Simulation summary

- one HCl molecule on free-standing single-layer graphene with one N-substituted nanopore (six C atoms of one ring removed, 6 edge C → N): transition-state theory on rev-vdW-DF2 on r2SCAN+rVV10 geometries (remark: not checked against measurements; rough, by a factor of ten or more; no tunnelling) log10 of the permeation rate per pore in s⁻¹ from the gas at 1 bar and 25 °C -7.6, log10 of the permeation rate per pore in s⁻¹ from the gas at 1 bar and 400 °C -0.8